First-principles data

## YZr2N3 (001) surface (#139), 13.9-Å-thick slab
r²SCAN results
density of states within about 0.2 eV of the Fermi level: 0.255 states/eV per atom

## CuAl2-type FeGe2 (100) surface, 8.7-Å-thick slab
GGA-PBEsol results
density of states within about 0.2 eV of the Fermi level: 0.690 states/eV per atom
spin polarisation near the Fermi level: -20.32 %
largest spin moment on one atom: 1.338 μB

## TiPdZnAl (#216)
r2SCAN+SOC results
density of states within about 0.2 eV of the Fermi level: 0.467 states/eV per atom
mean Fermi velocity: 4.325 10⁵ m/s

## CuInSn (100) surface (#129), 6.7-Å-thick slab
GGA-PBEsol results
remark: doubtful
density of states within about 0.2 eV of the Fermi level: 0.553 states/eV per atom

## Zr2TaC2N (11-20) surface (#156), 8.1-Å-thick slab
r2SCAN+SOC results
density of states within about 0.2 eV of the Fermi level: 0.354 states/eV per atom

## Au4CuGa (010) surface (#65), 21.7-Å-thick slab
HSE results
remark: doubtful
density of states within about 0.2 eV of the Fermi level: 0.206 states/eV per atom

## Ag5Se (10-10) surface (#189), 8.7-Å-thick slab
HSE results
remark: doubtful
density of states within about 0.2 eV of the Fermi level: 0.199 states/eV per atom

## TaNb2Mo3 (P4/mmm), (110) surface, 4.5 Å film
HSE results
density of states within about 0.2 eV of the Fermi level: 0.901 states/eV per atom

## Y3Co2 (0001) surface (#164), 11.6-Å-thick slab
GGA-PBEsol results
density of states within about 0.2 eV of the Fermi level: 0.733 states/eV per atom

## FeCo3Ga2 (P4/mmm), (101) surface, 8.1 Å film
GGA-PBEsol results
density of states within about 0.2 eV of the Fermi level: 0.650 states/eV per atom
spin polarisation near the Fermi level: -26.27 %
largest spin moment on one atom: 2.775 μB

## Mg2Pd4Sn3, (001) surface slab, t_film ≈ 9 Å, surface ∥ parent {0001}_hex
GGA-PBEsol results
density of states within about 0.2 eV of the Fermi level: 0.664 states/eV per atom

## Hf2Zr3N4 (10-11) surface (#164), 10.9-Å-thick slab
GGA-PBEsol results
density of states within about 0.2 eV of the Fermi level: 0.472 states/eV per atom

## Mn3Ga, (10-10) surface slab, ca. 9 Å thick
GGA-PBEsol results
remark: not the ground state; doubtful: the cells may be in different spin or electronic states, so their differences needn't come from the stated change
density of states within about 0.2 eV of the Fermi level: 1.108 states/eV per atom
spin polarisation near the Fermi level: -1.06 %
largest spin moment on one atom: 2.505 μB

## Hf2S (11-20) surface (#194), 8.4-Å-thick slab
r²SCAN results
density of states within about 0.2 eV of the Fermi level: 0.553 states/eV per atom

## Zr2InAl (100) surface (#139), 8.6-Å-thick slab
optPBE-vdW results
density of states within about 0.2 eV of the Fermi level: 0.970 states/eV per atom

## CrAl3, (0001) surface slab, thickness ≈ 9 Å, In substituted for the outermost Al
PBEsol+SOC results
density of states within about 0.2 eV of the Fermi level: 0.621 states/eV per atom
largest spin moment on one atom: 2.349 μB
largest orbital moment on one atom, in size: 0.014 μB